When cyclo[CH(SiI3)CHCHCHCH]* dissociating to (Cp)* + SiI3* on the molybdenum/silicon-terminated tetragonal MoSi2(110) surface is calculated with RPBE//rev-vdW-DF2 (remark: the path may rise further; only an estimate, as no saddle converged), the E_TS − E_IS, with the adsorbed reactant as initial state is 0.71 eV and the saddle-point energy with respect to the gaseous reactant is -0.47 eV. We ran r2SCAN meta-GGA on a Sn substitutional complexed with a Mg substitutional in cubic diamond (C) (net charge -2 e) (remark: such values missed their lab check; one k-point can split like atoms by about 0.3 eV) and found that its initial-state C 1s ΔBE referenced to the defect-free host (1 atom, distance to defect center 2.8 Å, algebraic minimum over 2 nonequivalent sites at that distance) is -4.36 eV, its initial-state C 1s core-level shift (CLS, binding-energy scale) from pristine bulk for one atom in the shell 2.8 Å from the defect center, higher in value of the shell's 2 site classes is -2.83 eV, its C 1s BE(defective) − BE(pristine), initial state only, 2-atom mean for the lower-valued of 2 kinds of site at 3.0 Å from the defect centre is -1.24 eV and its initial-state C 1s core-level shift (CLS, binding-energy scale) from pristine bulk for one atom in the shell 3.0 Å from the defect center, higher in value of the shell's 2 site classes is -0.66 eV. We ran HSE06 ΔSCF on r2SCAN geometries on an O self-interstitial complexed with a substitutional Hf impurity at the Zr site in monoclinic ZrO2 (charge -2, atom: O with 3 Zr at 2.09 to 2.19 Å and 5 O at 2.36 to 2.62 Å, part of the defect) (remark: such values missed their lab check) and found that its O 1s core-level binding energy shift relative to the average over O sites in the perfect crystal is -1.39 eV. When Ta on Hf's site next to interstitial H in HfZrO4 (Pc) (polar orthorhombic phase, Hf and Zr in alternate (001) planes, charge -1, spin 1/2, about C1 symmetry) is calculated with r2SCAN on HSE06 geometries, the total net spin on hydrogen atoms is 0.05 electrons, the total net spin on hafnium atoms is 0.04 electrons, the total net spin on oxygen atoms is 0.23 electrons, the total net spin on tantalum atoms is 0.63 electrons and the total net spin on zirconium atoms is 0.06 electrons. We ran harmonic transition-state theory on r2SCAN+rVV10//rev-vdW-DF2 on the reaction HfH(NH2)(Cp)* → HfH(Cp)* + NH2* on Hf/N-terminated HfN(100) (remark: the same calculation in rev-vdW-DF2 missed its lab check on barriers) and found that its log10(k_f/s⁻¹) at 200 °C is -0.8, its log10(k_f/s⁻¹) at 300 °C is 1.6, its log10(k_f/s⁻¹) at 400 °C is 3.2 and its log10 of the reverse rate constant in s⁻¹ at 300 °C, per site at unit coverages is 9.6. When the 10 O atoms (those within 4 Å of the defect) at an O vacancy (charge +2; the missing O was bonded to 1 Ga and 2 Zn; nearest metals Ga at 2.4 Å, Zn at 2.7 Å, Zn at 2.7 Å, Zn at 2.7 Å and Zn at 2.8 Å) in a-Ga-Zn-O (cation ratio Ga:Zn = 1:5) is calculated with r2SCAN meta-GGA (remark: not checked against measurements; a learned potential made the glass; without the cell's charged background, about 0.2 eV higher per unit of positive charge), the mean initial-state ΔE_B(O 1s) relative to the same atoms with no defect is 0.04 eV. We ran DFT-LDA on a bilayer of GaSe-type Ga2SSe (S-Ga-Ga-Se from the bottom) on ZrS2 in AbC CaaC stacking (stacking sequence read from the bottom up, capital letters denote anions, lattice-matched by strain) (remark: not checked against measurements) and found that its energy relative to AbC AbbA stacking is 70.36 meV per unit cell, its vertical distance between the nearest atomic planes of adjacent layers is 3.497 angstrom and its electrostatic potential offset between vacuum plateaus (top minus bottom) is 418.9 mV. When gaseous MoCl6 (name: molybdenum hexachloride) is calculated with binary-encounter-Bethe (BEB) theory on G0W0 levels//ωB97X-D3(BJ) (remark: not checked against measurements), the maximum total electron ionization cross section σ_max is 25.7 Å² and the E(σ_max) for electron-impact ionization is 68 eV. When the etch step *RuO3 + *Cl → RuO3Cl(g) (the Ru is an adatom, and takes Cl from the terrace) on Ru(10-10) at a terrace loading of 1.1 Cl/nm² (surface area of 0.92 nm² per cell) is calculated with r2SCAN+rVV10 (remark: not checked against measurements; r2SCAN+rVV10's magnetism here may be an artefact; the open-shell product is less sure; the saddle may be that of another motion), the overall barrier height with desorption, max(E_j − E_i) for state j after state i is 8.29 eV. We ran LC-ωPBE-D3(BJ)/SMD//B3LYP-D4 on the aqueous cleavage of the Si-Si bond of Si(SiH3)2(OH)-SiH3 (a cluster model of silicon) by NH3 (3 further explicit waters, etchant at 1 mol/L, associative path) (remark: this method missed its lab check) and found that its ΔG(separated reactants → reactant complex) at 25 °C is 17.8 kJ/mol, its Gibbs free energy at 25 °C of adduct intermediate Int1 referenced to the infinitely separated reactants is 60.0 kJ/mol, its relative Gibbs energy ΔG of INT2 (bond cleaved, incoming group bound to the central atom, 25 °C, separated reactants as zero) is 119.7 kJ/mol, its G(TS3, H transfer) − G(isolated reactants) at 25 °C is 117.1 kJ/mol and its relative free energy of the product complex (PC) at 25 °C, with the sum of the isolated reactants set to zero is -22.9 kJ/mol. We ran rev-vdW-DF2 on acetylacetonate loss Rh(acac)(CO)2* → Rh(CO)2* + acac* over Rh(211) carrying a preadsorbed Al layer of 5.6 per nm² (1.78 nm² cell, acac: acetylacetonate) (remark: this method missed its lab check on clean surfaces' barriers; the barrier may be too high, as the path starts above the reactants' lowest state; the clean surface's value is doubtful; further bonds break past the saddle) and found that its ΔE_TS relative to the clean surface (gas-phase reference for both) is 0.03 eV. We ran r2SCAN meta-GGA on Be on Ga's site next to S on O's site in β-Ga2O3 (C2/m) (charge +1, on the Ga site with 4 O at 1.84 to 1.87 Å and the O site with 3 Ga at 1.84 to 1.94 Å, atom: O with 1 S at 1.71 Å and 2 Ga at 1.93 to 2.12 Å, 1.7 Å from the defect) and found that its ground-state Bader charge of O is -1.17 e and its defect-induced change in the Bader charge on oxygen is 0.13 e.